Simulation summary

Crystal, System, Method, Remark, "log10(net TOF / s⁻¹) at 150 °C, without competing reactions", "log10(net TOF / s⁻¹) at 250 °C, without competing reactions", "log10(net TOF / s⁻¹) at 350 °C, without competing reactions", "log10(net TOF / s⁻¹) at 450 °C, without competing reactions"
Si(100)-(2×1):Cl with one Cl per dimer atom, "reaction Cl* + SiH3Cl → H* + SiH2Cl2, A = 1.18 nm², P = 10 Pa", transition-state theory on r²SCAN+rVV10, this method missed its lab check on sticking probabilities, -15.9, -12.7, -10.6, -9.0